Relaxed structures from a DFT study of the ligand transfer F* + HI → I* + HF, which hands I to a top Hf atom (originally bonded to 6 F) on HfF4(100)

They can include metastable forms and reference structures, such as a clean host or a free molecule. Learned potentials proposed many of the starting structures, and made any amorphous part.

A slab (F128HHf32I), relaxed in r2SCAN+rVV10 with the first 54 atoms held:
162
Lattice="12.5099 0 0 -3.1301 12.1119 0 0 0 27.5" pbc="T T F"
F 6.862 3.337 6
F -0.847 4.198 6.009
F -0.958 9.393 6
F 3.844 10.254 6.009
F 12.185 1.041 6.611
F 3.534 3.062 6.595
F 4.365 7.097 6.611
F 8.224 9.118 6.595
F 9.27 5.714 6.898
F 1.45 11.769 6.898
F 7.005 0.626 7.086
F -0.815 6.682 7.086
F 9.272 3.13 7.294
F 1.452 9.186 7.294
Hf 7.364 2.529 7.61
Hf 10.753 4.718 7.566
Hf -0.456 8.585 7.61
Hf 2.933 10.774 7.566
F 1.586 2.205 8.095
F 6.276 8.261 8.095
F 4.196 5.037 8.199
F 8.885 11.093 8.199
F 5.468 2.561 8.308
F 10.158 8.617 8.308
F 11.482 2.902 8.389
F 3.661 8.958 8.389
Hf -0.117 1.059 8.47
Hf 3.429 3.119 8.461
Hf 4.573 7.115 8.47
Hf 8.118 9.175 8.461
F 7.421 4.031 8.985
F -0.319 5.206 9.028
F -0.399 10.087 8.985
F 4.371 11.262 9.028
F 1.973 4.347 9.243
F 6.662 10.404 9.243
F 10.512 0.708 9.254
F 3.602 1.217 9.28
F 8.157 1.512 9.276
F 6.129 6.044 9.302
F 2.691 6.764 9.254
F 8.292 7.274 9.28
F 0.337 7.568 9.277
F -1.691 12.1 9.302
F 9.638 5.04 9.384
F 1.818 11.096 9.384
F 0.243 1.979 10.409
F 4.248 3.604 10.396
Hf 7.881 5.522 10.368
Hf 1.084 5.927 10.354
F 4.932 8.034 10.409
F 8.938 9.661 10.396
Hf 0.06 11.578 10.368
Hf 5.774 11.983 10.354
F 7.159 0.313 11.42
F 6.287 4.601 11.414
F 2.782 5.401 11.413
F -0.669 6.359 11.407
F -1.535 10.657 11.412
F 7.468 11.457 11.414
F 4.665 0.4 11.497
F 2.289 0.924 11.518
F 9.434 1.512 11.523
F 8.665 3.912 11.463
F 0.611 4.203 11.451
F 9.35 6.44 11.512
F 6.979 6.98 11.522
F 1.62 7.564 11.518
F 0.837 9.969 11.459
F 5.301 10.259 11.452
F 0.004 0.39 12.345
Hf 0.916 2.274 12.335
Hf 4.386 4.43 12.313
F 4.693 6.449 12.347
Hf 5.605 8.326 12.334
Hf 9.075 10.484 12.309
F 2.787 3.084 12.366
F 7.471 9.141 12.371
F 5.171 2.576 12.737
F 11.424 2.569 12.718
F 3.604 8.631 12.702
F 9.855 8.626 12.733
Hf 5.953 0.713 13.112
F 7.554 2.063 13.123
Hf 9.43 2.871 13.13
F 10.344 4.752 13.086
Hf 10.657 6.767 13.112
F -0.268 8.124 13.075
Hf 1.61 8.924 13.121
F 2.506 10.812 13.053
F 0.901 3.62 13.929
F 5.696 4.774 13.929
F -0.203 5.79 13.934
F 5.577 9.672 13.931
F -2.123 10.815 13.92
F 4.452 11.824 13.949
F 4.011 0.511 13.979
F 9.732 0.973 14.02
F 1.614 1.222 14.027
F 8.091 4.207 13.997
F 3.177 4.917 13.969
F 8.722 6.594 14.01
F 1.916 7.052 14.037
F 6.293 7.276 14.048
F 0.259 10.226 14.023
F 7.865 10.975 13.969
F 6.05 1.438 15.045
F -1.714 7.509 15.036
F 2.375 9.281 15.025
F 10.168 3.184 15.057
Hf 1.44 5.268 15.086
Hf 7.163 5.689 15.1
Hf 6.111 11.325 15.063
Hf -0.668 11.739 15.085
F 2.318 3.659 16.039
F 7.044 9.705 15.992
F 8.309 0.777 16.132
F -0.182 4.419 16.138
F -2.448 12.105 16.128
F 6.765 3.884 16.151
F 8.915 5.207 16.197
F 5.415 5.959 16.224
F 0.508 6.818 16.177
F -1.104 9.982 16.198
F 4.56 10.457 16.191
F 1.073 11.256 16.191
F 2.841 1.166 16.408
F 2.805 6.06 16.44
F 7.516 7.209 16.441
F 7.447 12.098 16.468
Hf 6.875 1.995 16.974
Hf 10.46 4.11 16.987
Hf -0.933 8.064 16.973
Hf 2.643 10.153 16.968
F 3.593 8.296 17.085
F 9.551 8.446 17.054
F 11.504 2.275 17.162
F 4.878 2.458 17.151
F 6.184 0.054 17.297
F 8.786 2.894 17.269
F 10.892 6.124 17.345
F 0.952 8.967 17.254
Hf 12.027 0.439 17.835
Hf 7.633 8.842 17.811
Hf 2.854 2.668 17.872
Hf 4.234 6.517 17.866
F 3.842 4.515 18.135
F 8.968 10.555 18.109
F 5.812 7.798 18.153
F 1.303 1.157 18.373
F 1.374 3.721 18.464
F 6.523 10.236 18.511
F -1.007 8.265 18.836
F 2.751 10.083 18.835
F 6.899 2.048 18.852
F 10.507 4.051 18.859
F 3.221 6.885 19.398
F 8.208 7.94 19.403
F 11.182 0.7 19.482
F 3.588 2.06 19.497
I 6.356 5.125 19.794
H 7.317 6.439 19.953

A slab (F128HHf32I), relaxed in r2SCAN+rVV10 with the first 54 atoms held:
162
Lattice="12.5099 0 0 -3.1301 12.1119 0 0 0 27.5" pbc="T T F"
F 6.862 3.337 6
F -0.847 4.198 6.009
F -0.958 9.393 6
F 3.844 10.254 6.009
F 12.185 1.041 6.611
F 3.534 3.062 6.595
F 4.365 7.097 6.611
F 8.224 9.118 6.595
F 9.27 5.714 6.898
F 1.45 11.769 6.898
F 7.005 0.626 7.086
F -0.815 6.682 7.086
F 9.272 3.13 7.294
F 1.452 9.186 7.294
Hf 7.364 2.529 7.61
Hf 10.753 4.718 7.566
Hf -0.456 8.585 7.61
Hf 2.933 10.774 7.566
F 1.586 2.205 8.095
F 6.276 8.261 8.095
F 4.196 5.037 8.199
F 8.885 11.093 8.199
F 5.468 2.561 8.308
F 10.158 8.617 8.308
F 11.482 2.902 8.389
F 3.661 8.958 8.389
Hf -0.117 1.059 8.47
Hf 3.429 3.119 8.461
Hf 4.573 7.115 8.47
Hf 8.118 9.175 8.461
F 7.421 4.031 8.985
F -0.319 5.206 9.028
F -0.399 10.087 8.985
F 4.371 11.262 9.028
F 1.973 4.347 9.243
F 6.662 10.404 9.243
F 10.512 0.708 9.254
F 3.602 1.217 9.28
F 8.157 1.512 9.276
F 6.129 6.044 9.302
F 2.691 6.764 9.254
F 8.292 7.274 9.28
F 0.337 7.568 9.277
F -1.691 12.1 9.302
F 9.638 5.04 9.384
F 1.818 11.096 9.384
F 0.243 1.979 10.409
F 4.248 3.604 10.396
Hf 7.881 5.522 10.368
Hf 1.084 5.927 10.354
F 4.932 8.034 10.409
F 8.938 9.661 10.396
Hf 0.06 11.578 10.368
Hf 5.774 11.983 10.354
F 7.159 0.311 11.418
F 6.288 4.6 11.413
F 2.781 5.4 11.414
F -0.668 6.361 11.407
F -1.536 10.657 11.413
F 7.468 11.457 11.415
F 4.664 0.4 11.498
F 2.288 0.924 11.518
F 9.435 1.511 11.523
F 8.666 3.914 11.466
F 0.61 4.203 11.451
F 9.352 6.441 11.509
F 6.979 6.98 11.522
F 1.619 7.564 11.518
F 0.836 9.968 11.456
F 5.301 10.259 11.452
F 0.003 0.391 12.347
Hf 0.916 2.274 12.334
Hf 4.387 4.43 12.313
F 4.693 6.449 12.346
Hf 5.604 8.326 12.335
Hf 9.074 10.484 12.31
F 2.787 3.084 12.365
F 7.471 9.141 12.37
F 5.171 2.576 12.738
F 11.424 2.57 12.718
F 3.603 8.63 12.704
F 9.855 8.627 12.734
F 2.508 10.812 13.048
Hf 5.955 0.713 13.111
F 7.555 2.062 13.117
Hf 9.431 2.869 13.132
F 10.343 4.753 13.09
Hf 10.656 6.767 13.111
F -0.268 8.126 13.082
Hf 1.61 8.926 13.12
F 0.901 3.618 13.93
F 5.699 4.774 13.927
F -0.199 5.789 13.927
F 5.576 9.673 13.932
F -2.126 10.817 13.921
F 4.018 0.517 13.986
F 9.73 0.971 14.023
F 1.616 1.222 14.027
F 8.092 4.2 14.005
F 3.178 4.916 13.969
F 8.718 6.592 14.002
F 1.92 7.053 14.035
F 6.291 7.277 14.047
F 0.259 10.237 14.014
F 7.863 10.97 13.973
F 4.451 11.825 13.954
F 6.061 1.443 15.043
F -1.719 7.498 15.037
F 2.366 9.288 15.026
F 10.172 3.181 15.059
Hf 1.439 5.27 15.08
Hf 7.165 5.693 15.099
Hf 6.11 11.322 15.069
Hf -0.669 11.74 15.084
F 2.317 3.66 16.041
F 7.027 9.706 16.008
F 8.311 0.774 16.141
F -0.179 4.423 16.138
F -2.446 12.102 16.134
F 6.766 3.892 16.159
F 8.919 5.207 16.196
F 5.413 5.962 16.218
F 0.508 6.822 16.171
F -1.101 9.978 16.188
F 4.549 10.458 16.194
F 1.07 11.264 16.195
F 2.832 1.167 16.412
F 2.801 6.06 16.434
F 7.518 7.21 16.434
F 7.453 12.096 16.471
Hf 6.874 2.001 16.968
Hf 10.463 4.109 16.988
Hf -0.934 8.062 16.973
Hf 2.635 10.161 16.971
F 4.874 2.453 17.12
F 3.564 8.298 17.087
F 9.555 8.452 17.053
F 11.516 2.274 17.156
F 6.184 0.064 17.309
F 8.787 2.893 17.27
F 10.896 6.122 17.349
F 0.946 8.972 17.256
Hf 12.03 0.438 17.839
Hf 7.643 8.832 17.827
Hf 2.861 2.677 17.865
Hf 4.227 6.523 17.855
F 3.869 4.518 18.114
F 5.791 7.812 18.124
F 8.98 10.557 18.125
F 1.305 1.171 18.386
F 1.397 3.739 18.476
F 6.543 10.224 18.55
F 6.872 2.099 18.85
F -1.006 8.266 18.835
F 2.74 10.094 18.84
F 10.521 4.039 18.859
F 3.223 6.861 19.401
F 8.161 7.849 19.367
F 11.133 0.704 19.458
F 3.649 2.107 19.486
I 6.45 5.302 19.827
H 5.718 3.862 19.993

A slab (F127Hf32I), relaxed in r2SCAN+rVV10 with the first 54 atoms held:
160
Lattice="12.5099 0 0 -3.1301 12.1119 0 0 0 27.5" pbc="T T F"
F 6.862 3.337 6
F -0.847 4.198 6.009
F -0.958 9.393 6
F 3.844 10.254 6.009
F 12.185 1.041 6.611
F 3.534 3.062 6.595
F 4.365 7.097 6.611
F 8.224 9.118 6.595
F 9.27 5.714 6.898
F 1.45 11.769 6.898
F 7.005 0.626 7.086
F -0.815 6.682 7.086
F 9.272 3.13 7.294
F 1.452 9.186 7.294
Hf 7.364 2.529 7.61
Hf 10.753 4.718 7.566
Hf -0.456 8.585 7.61
Hf 2.933 10.774 7.566
F 1.586 2.205 8.095
F 6.276 8.261 8.095
F 4.196 5.037 8.199
F 8.885 11.093 8.199
F 5.468 2.561 8.308
F 10.158 8.617 8.308
F 11.482 2.902 8.389
F 3.661 8.958 8.389
Hf -0.117 1.059 8.47
Hf 3.429 3.119 8.461
Hf 4.573 7.115 8.47
Hf 8.118 9.175 8.461
F 7.421 4.031 8.985
F -0.319 5.206 9.028
F -0.399 10.087 8.985
F 4.371 11.262 9.028
F 1.973 4.347 9.243
F 6.662 10.404 9.243
F 10.512 0.708 9.254
F 3.602 1.217 9.28
F 8.157 1.512 9.276
F 6.129 6.044 9.302
F 2.691 6.764 9.254
F 8.292 7.274 9.28
F 0.337 7.568 9.277
F -1.691 12.1 9.302
F 9.638 5.04 9.384
F 1.818 11.096 9.384
F 0.243 1.979 10.409
F 4.248 3.604 10.396
Hf 7.881 5.522 10.368
Hf 1.084 5.927 10.354
F 4.932 8.034 10.409
F 8.938 9.661 10.396
Hf 0.06 11.578 10.368
Hf 5.774 11.983 10.354
F 7.153 0.309 11.406
F 6.285 4.602 11.414
F 2.78 5.401 11.414
F -0.666 6.363 11.409
F -1.535 10.656 11.411
F 7.468 11.456 11.415
F 4.664 0.394 11.5
F 2.288 0.923 11.52
F 9.437 1.51 11.521
F 8.66 3.916 11.469
F 0.612 4.204 11.454
F 9.353 6.449 11.503
F 6.979 6.98 11.52
F 1.618 7.566 11.52
F 0.84 9.972 11.467
F 5.301 10.259 11.455
F 0.001 0.391 12.346
Hf 0.915 2.272 12.334
Hf 4.385 4.428 12.311
F 4.692 6.447 12.346
Hf 5.605 8.327 12.334
Hf 9.075 10.484 12.31
F 2.784 3.084 12.367
F 7.473 9.141 12.367
F 5.168 2.573 12.733
F 11.424 2.577 12.708
F 3.605 8.631 12.708
F 9.855 8.628 12.735
Hf 5.963 0.712 13.106
F 7.555 2.067 13.093
Hf 9.432 2.869 13.132
F 10.331 4.756 13.078
Hf 10.651 6.768 13.111
F -0.267 8.123 13.093
Hf 1.612 8.924 13.128
F 2.512 10.811 13.072
F 0.898 3.611 13.939
F 5.697 4.765 13.927
F -0.211 5.777 13.926
F 5.591 9.665 13.94
F -2.116 10.817 13.918
F 4.482 11.831 13.921
F 4.015 0.521 13.984
F 9.743 0.985 14.028
F 1.603 1.218 14.034
F 8.086 4.179 14.032
F 3.176 4.916 13.97
F 8.704 6.577 13.992
F 1.917 7.044 14.028
F 6.291 7.274 14.037
F 0.271 10.232 14.028
F 7.872 10.969 13.975
F 6.082 1.438 15.028
F 10.195 3.206 15.047
F -1.74 7.494 15.036
F 2.38 9.263 15.042
Hf 1.43 5.268 15.075
Hf 7.151 5.69 15.094
Hf 6.12 11.323 15.073
Hf -0.665 11.743 15.084
F 8.31 0.78 16.134
F 2.335 3.685 16.051
F 0.488 6.83 16.145
F 7.027 9.74 16.057
F 6.741 3.928 16.195
F -0.164 4.429 16.161
F 8.907 5.223 16.202
F 5.372 6.013 16.183
F -1.073 9.98 16.19
F 4.531 10.486 16.16
F 1.089 11.281 16.195
F -2.441 12.056 16.161
F 2.811 1.171 16.407
F 2.766 6.092 16.446
F 7.507 7.229 16.414
F 10.577 0.027 16.46
Hf 6.882 2.014 16.969
Hf 10.463 4.122 16.981
Hf -0.938 8.07 16.975
Hf 2.643 10.179 16.973
F 11.513 2.285 17.139
F 4.869 2.413 17.051
F 3.698 8.345 17.134
F 9.56 8.487 17.065
F 8.798 2.9 17.244
F 0.978 8.959 17.239
F 6.202 0.079 17.334
F 10.887 6.134 17.349
Hf 12.022 0.456 17.832
Hf 4.183 6.517 17.847
Hf 2.926 2.682 17.866
Hf 7.612 8.742 17.876
F 4.098 4.508 18.092
F 8.782 10.571 18.147
F 5.943 7.34 18.345
F 1.271 1.263 18.353
F 1.575 3.852 18.528
F 6.279 9.932 18.543
F 6.846 2.214 18.83
F 10.546 4.035 18.848
F -0.964 8.272 18.836
F 2.706 10.125 18.842
F 3.65 1.959 19.44
F 8.335 7.992 19.438
F 11.141 0.741 19.457
I 2.867 6.871 20.149

A slab (F128HHf32I), relaxed in r2SCAN+rVV10 with the first 54 atoms held:
162
Lattice="12.5099 0 0 -3.1301 12.1119 0 0 0 27.5" pbc="T T F"
F 6.862 3.337 6
F -0.847 4.198 6.009
F -0.958 9.393 6
F 3.844 10.254 6.009
F 12.185 1.041 6.611
F 3.534 3.062 6.595
F 4.365 7.097 6.611
F 8.224 9.118 6.595
F 9.27 5.714 6.898
F 1.45 11.769 6.898
F 7.005 0.626 7.086
F -0.815 6.682 7.086
F 9.272 3.13 7.294
F 1.452 9.186 7.294
Hf 7.364 2.529 7.61
Hf 10.753 4.718 7.566
Hf -0.456 8.585 7.61
Hf 2.933 10.774 7.566
F 1.586 2.205 8.095
F 6.276 8.261 8.095
F 4.196 5.037 8.199
F 8.885 11.093 8.199
F 5.468 2.561 8.308
F 10.158 8.617 8.308
F 11.482 2.902 8.389
F 3.661 8.958 8.389
Hf -0.117 1.059 8.47
Hf 3.429 3.119 8.461
Hf 4.573 7.115 8.47
Hf 8.118 9.175 8.461
F 7.421 4.031 8.985
F -0.319 5.206 9.028
F -0.399 10.087 8.985
F 4.371 11.262 9.028
F 1.973 4.347 9.243
F 6.662 10.404 9.243
F 10.512 0.708 9.254
F 3.602 1.217 9.28
F 8.157 1.512 9.276
F 6.129 6.044 9.302
F 2.691 6.764 9.254
F 8.292 7.274 9.28
F 0.337 7.568 9.277
F -1.691 12.1 9.302
F 9.638 5.04 9.384
F 1.818 11.096 9.384
F 0.243 1.979 10.409
F 4.248 3.604 10.396
Hf 7.881 5.522 10.368
Hf 1.084 5.927 10.354
F 4.932 8.034 10.409
F 8.938 9.661 10.396
Hf 0.06 11.578 10.368
Hf 5.774 11.983 10.354
F 7.154 0.309 11.405
F 0.604 4.2 11.444
F 6.29 4.601 11.409
F 2.77 5.396 11.419
F -0.657 6.367 11.421
F -1.542 10.654 11.413
F 7.461 11.456 11.436
F 4.66 0.397 11.499
F 2.283 0.916 11.52
F 9.438 1.515 11.51
F 8.665 3.916 11.469
F 9.362 6.442 11.505
F 6.981 6.986 11.506
F 1.626 7.574 11.514
F 0.834 9.97 11.461
F 5.299 10.263 11.472
Hf 0.917 2.273 12.333
Hf 4.387 4.428 12.308
F 4.685 6.446 12.322
Hf 5.605 8.325 12.332
Hf 9.074 10.479 12.317
F -0.005 0.386 12.362
F 2.786 3.079 12.355
F 7.471 9.142 12.363
F 5.173 2.572 12.723
F 11.425 2.564 12.711
F 3.616 8.638 12.735
F 9.856 8.624 12.743
Hf 5.957 0.714 13.104
F 7.561 2.059 13.095
Hf 9.436 2.869 13.124
F 10.353 4.748 13.074
Hf 10.659 6.765 13.124
F -0.267 8.124 13.106
Hf 1.609 8.923 13.124
F 2.507 10.813 13.062
F 0.898 3.627 13.914
F 5.707 4.761 13.909
F -2.127 10.813 13.921
F 4.476 11.814 13.916
F 4.022 0.523 13.993
F 9.735 0.961 14.002
F 1.62 1.223 14.026
F 8.102 4.178 14.025
F 3.192 4.898 13.97
F -0.211 5.798 13.96
F 8.728 6.567 13.974
F 1.931 7.034 14.015
F 6.298 7.254 13.987
F 5.627 9.642 13.991
F 0.252 10.246 14.004
F 7.865 10.905 14.039
F 6.085 1.444 15.02
F 10.192 3.189 15.046
F 2.318 9.271 15.036
Hf 1.457 5.262 15.085
Hf 7.163 5.693 15.079
F -1.739 7.507 15.073
Hf 6.097 11.34 15.07
Hf -0.667 11.739 15.084
F 2.296 3.635 16.026
F 8.293 0.763 16.144
F -0.169 4.443 16.137
F -2.446 12.087 16.112
F 6.743 3.932 16.179
F 8.906 5.244 16.214
F 5.408 6.042 16.152
F 0.555 6.849 16.17
F 7.534 7.322 16.247
F -1.119 9.947 16.197
F 4.49 10.472 16.153
F 1.056 11.261 16.2
F 10.599 0.102 16.375
F 2.813 1.157 16.422
F 2.828 6.024 16.432
F 6.888 9.842 16.355
Hf 6.863 2.025 16.974
Hf 10.46 4.127 16.976
Hf -0.88 8.046 16.997
Hf 2.626 10.168 16.981
F 4.866 2.435 17.063
F 3.488 8.278 17.086
F 11.547 2.323 17.155
F 8.793 2.898 17.22
F 6.172 0.088 17.309
F -1.574 6.114 17.348
F 9.597 8.366 17.262
F 0.945 9.003 17.31
Hf 12.026 0.473 17.788
Hf 4.268 6.519 17.85
Hf 2.892 2.684 17.87
Hf 7.687 8.714 17.879
F 5.728 8.014 17.961
F 8.838 10.574 17.969
F 3.926 4.495 18.066
F 1.272 1.177 18.389
F 1.437 3.747 18.5
F 6.87 2.184 18.837
F 10.494 4.042 18.844
F 6.013 5.675 18.774
F 7.94 6.925 18.822
F 2.806 10.149 18.844
H 6.921 6.222 18.866
F -0.911 8.19 18.87
F 11.002 0.625 19.349
F 3.627 1.961 19.441
F 7.211 9.452 19.542
I 2.936 6.93 20.147

A slab (F128HHf32I), relaxed in r2SCAN+rVV10 with the first 54 atoms held:
162
Lattice="12.5099 0 0 -3.1301 12.1119 0 0 0 27.5" pbc="T T F"
F 6.862 3.337 6
F -0.847 4.198 6.009
F -0.958 9.393 6
F 3.844 10.254 6.009
F 12.185 1.041 6.611
F 3.534 3.062 6.595
F 4.365 7.097 6.611
F 8.224 9.118 6.595
F 9.27 5.714 6.898
F 1.45 11.769 6.898
F 7.005 0.626 7.086
F -0.815 6.682 7.086
F 9.272 3.13 7.294
F 1.452 9.186 7.294
Hf 7.364 2.529 7.61
Hf 10.753 4.718 7.566
Hf -0.456 8.585 7.61
Hf 2.933 10.774 7.566
F 1.586 2.205 8.095
F 6.276 8.261 8.095
F 4.196 5.037 8.199
F 8.885 11.093 8.199
F 5.468 2.561 8.308
F 10.158 8.617 8.308
F 11.482 2.902 8.389
F 3.661 8.958 8.389
Hf -0.117 1.059 8.47
Hf 3.429 3.119 8.461
Hf 4.573 7.115 8.47
Hf 8.118 9.175 8.461
F 7.421 4.031 8.985
F -0.319 5.206 9.028
F -0.399 10.087 8.985
F 4.371 11.262 9.028
F 1.973 4.347 9.243
F 6.662 10.404 9.243
F 10.512 0.708 9.254
F 3.602 1.217 9.28
F 8.157 1.512 9.276
F 6.129 6.044 9.302
F 2.691 6.764 9.254
F 8.292 7.274 9.28
F 0.337 7.568 9.277
F -1.691 12.1 9.302
F 9.638 5.04 9.384
F 1.818 11.096 9.384
F 0.243 1.979 10.409
F 4.248 3.604 10.396
Hf 7.881 5.522 10.368
Hf 1.084 5.927 10.354
F 4.932 8.034 10.409
F 8.938 9.661 10.396
Hf 0.06 11.578 10.368
Hf 5.774 11.983 10.354
F 7.159 0.3 11.421
F 6.287 4.601 11.423
F 2.776 5.402 11.42
F -0.666 6.368 11.408
F -1.535 10.649 11.412
F 7.47 11.455 11.406
F 4.668 0.398 11.503
F 2.285 0.91 11.524
F 9.438 1.506 11.525
F 8.664 3.91 11.455
F 0.602 4.207 11.453
F 9.351 6.449 11.502
F 6.976 6.976 11.527
F 1.615 7.578 11.505
F 0.847 9.978 11.466
F 5.305 10.256 11.452
F 0.001 0.392 12.34
Hf 0.913 2.276 12.332
F 2.781 3.075 12.33
Hf 4.385 4.427 12.314
Hf 5.602 8.323 12.336
Hf 9.071 10.485 12.307
F 4.684 6.448 12.353
F 7.47 9.138 12.376
F 11.422 2.568 12.721
F 3.601 8.637 12.702
F 9.854 8.63 12.739
F 5.165 2.579 12.755
Hf 5.959 0.714 13.115
F 7.55 2.067 13.095
Hf 9.427 2.873 13.126
F 10.342 4.755 13.064
Hf 10.653 6.77 13.107
F -0.268 8.13 13.089
Hf 1.612 8.925 13.127
F 2.51 10.812 13.091
F 0.906 3.616 13.936
F -0.21 5.792 13.934
F 5.566 9.667 13.93
F -2.134 10.826 13.92
F 4.019 0.534 13.988
F 9.713 0.989 14.045
F 1.611 1.225 14.026
F 8.082 4.205 13.992
F 3.169 4.845 13.966
F 5.679 4.789 13.953
F 8.718 6.583 13.992
F 1.921 7.029 13.975
F 0.261 10.247 14.005
F 7.848 10.991 13.954
F 4.46 11.826 13.957
F 6.278 7.272 14.059
F 6.096 1.434 15.042
F 10.168 3.214 15.04
F -1.718 7.492 15.038
Hf 1.443 5.29 15.068
Hf 7.17 5.696 15.104
F 2.339 9.235 15.069
Hf 6.105 11.308 15.075
Hf -0.667 11.743 15.07
F 7.044 9.717 15.975
F 6.769 3.866 16.149
F -0.188 4.457 16.146
F 8.334 0.734 16.184
F 2.188 3.685 16.16
F 8.901 5.192 16.203
F 2.935 6.085 16.226
F 0.546 6.837 16.185
F -1.098 9.985 16.16
F 4.518 10.398 16.203
F 1.082 11.292 16.183
F -2.414 12.108 16.155
F 5.47 5.944 16.336
F 2.837 1.183 16.399
F 7.584 7.226 16.38
F 7.476 12.093 16.452
Hf 6.916 1.997 16.979
Hf 10.466 4.12 16.972
Hf -0.941 8.071 16.972
Hf 2.601 10.185 17.012
F 11.487 2.278 17.068
F 4.877 2.353 17.074
F 9.565 8.499 17.052
F 6.217 0.074 17.322
F 8.817 2.881 17.28
F 10.88 6.136 17.333
F 0.893 9.02 17.27
F 3.378 8.295 17.403
Hf 12.028 0.473 17.814
Hf 2.984 2.665 17.846
Hf 7.636 8.847 17.818
F 4.037 4.454 17.925
Hf 4.237 6.52 17.87
F 5.762 7.917 17.861
F 9.002 10.607 18.132
F 1.229 1.455 18.292
F 6.561 10.275 18.518
F 2.267 6.222 18.689
F 6.84 2.208 18.836
F 1.714 3.987 18.764
F 10.65 4.02 18.834
H 1.975 5.201 18.796
F -1.008 8.229 18.839
F 2.559 10.248 18.885
F 3.627 1.897 19.428
F 8.145 7.888 19.352
F 11.18 0.778 19.451
I 5.096 6.186 20.433
